DFT results

- SiO₂ on biaxially strained Si₀.₅Ge₀.₅(001) (in-plane lattice constant of Si), Si dangling bond (backed by two Si and one Ge, a centre of the Pb family) near the interface, 0.9 Å into the Si0.5Ge0.5 from interface 1, total charge 0, reaction: Si• + HF → Si-F + H: HISS (remark: one path at one site in one model; an end point may not be fully relaxed; not checked against measurements) reaction energy for infinitely separated reactants and products 0.22 eV
- undercoordinated In with one dangling bond, two bonds to As and one to O near the interface of HfO₂-capped, In-terminated InAs(001), 0.3 Å into the InAs from interface 1, the upper cation-terminated (001) face of InAs against HfO2, total charge 0, reaction: In• + H2 → In-H + H: HSE06 hybrid DFT (remark: one path at one site in one model; not checked against measurements) reaction energy for infinitely separated reactants and products 1.95 eV
- Si dangling bond with two Si and one O back bonds near the Si(001)/HfSiO₄ interface, 0.7 Å into the Si from interface 1, the upper (001) face of Si against HfSiO4, total charge 0, reaction: Si• + H2 → Si-H + H: HISS (remark: one path at one site in one model; the same calculation in HSE06 missed its lab check) reaction energy for infinitely separated reactants and products 0.91 eV
- N3≡Si• dangling bond near the Si₃N₄/GaN polar-face interfaces, 1.0 Å into the amorphous Si3N4 from interface 2, the N face, (000-1), of GaN against Si3N4, total charge 0, reaction: Si• + HF → Si-F + H: HISS (remark: one path at one site in one model; not checked against measurements) reaction energy for infinitely separated reactants and products -0.83 eV
- threefold-coordinated Si atom (O_3≡Si•) near the interface of SiO₂ on Si(001) (model 4), 3.3 Å into the amorphous SiO2 from interface 1, total charge 0, reaction: Si• + HF → Si-F + H: r2SCAN meta-GGA (remark: one path at one site in one model; not checked against measurements) reaction energy for infinitely separated reactants and products -1.04 eV
- Ge dangling bond with two Ge and one O back bonds near the Ge(001)/HfO₂ interface, 0.4 Å into the Ge from interface 2, the lower (001) face of Ge against HfO2, total charge 0, reaction: Ge• + HF → Ge-F + H: r2SCAN meta-GGA (remark: one path at one site in one model; may include a change elsewhere in the stack; not checked against measurements) reaction energy for infinitely separated reactants and products 1.48 eV
- near-interface Ga dangling bond backed by three As, HfO₂ on GaAs(110), 1.0 Å into the GaAs from interface 2, the lower (110) face of GaAs against HfO2, total charge 0, reaction: Ga• + H2 → Ga-H + H: LC-ωPBE (remark: one path at one site in one model; not checked against measurements) reaction energy for infinitely separated reactants and products 1.21 eV
- SiO₂ on biaxially strained Si₀.₇₅Ge₀.₂₅(110) (in-plane lattice constant of Si), Si dangling bond (backed by three Si, a centre of the Pb family) near the interface, 0.9 Å into the Si0.75Ge0.25 from interface 1, total charge 0, reaction: Si• + H2 → Si-H + H: RPBE (remark: one path at one site in one model; the same calculation in HSE06 missed its lab check) reaction energy for infinitely separated reactants and products 1.31 eV
- Ge dangling bond back-bonded to three Ge atoms near the nitrided GeO₂/Ge(001) interface, 0.9 Å into the Ge from interface 1, total charge 0, reaction: Ge• + H2 → Ge-H + H: HSE06 hybrid DFT (remark: one path at one site in one model; not checked against measurements) reaction energy for infinitely separated reactants and products 1.50 eV
- dangling bond on an Al atom bonded to three N, near Si₃N₄/polar-Al₀.₂₅Ga₀.₇₅N interfaces, 0.7 Å into the Al0.25Ga0.75N from interface 1, the metal face, (0001), of Al0.25Ga0.75N against Si3N4, total charge 0, reaction: Al• + H2 → Al-H + H: RPBE (remark: one path at one site in one model; not checked against measurements) reaction energy for infinitely separated reactants and products 1.24 eV
- Si dangling bond with two Si and one O back bonds near the Si(001)/HfO₂ interface, 0.6 Å into the Si from interface 2, the lower (001) face of Si against HfO2, total charge 0, reaction: Si• + HCl → Si-Cl + H: r2SCAN+rVV10 (remark: one path at one site in one model; not checked against measurements) reaction energy for infinitely separated reactants and products 0.13 eV